First-principles data

When C2BiO3 (C2/m) is calculated with TPSS (remark: doubtful: it includes the strain energy of another functional's geometry), the E_f is -0.87 eV/atom.
We ran r²SCAN+D3(BJ)-ATM on HfZrNbSb (I4/mmm) and found that its E_f is -0.43 eV/atom.
When Zr2VSb (P4/mmm) is calculated with PET-OMat-S (machine-learned potential), the E_f is -0.26 eV/atom.
We ran PET-MAD-S 1.6 (machine-learned potential) on Ga4NP2As (Pmm2) and found that its E_f is -0.39 eV/atom.
We ran GGA-PBEsol on CoIr6Al (P4/mmm) and found that its E_f is -0.20 eV/atom.
We ran PET-OMat-S (machine-learned potential) on Re2MoTe6 (P-6m2) (remark: doubtful: it includes the strain energy of another functional's geometry) and found that its E_f is 0.03 eV/atom.
When CuAu-ordered copper aluminum disulfide is calculated with WC, the E_f is -0.90 eV/atom.
We ran r²SCAN on La2CoAg (R-3m) and found that its E_f is -0.03 eV/atom.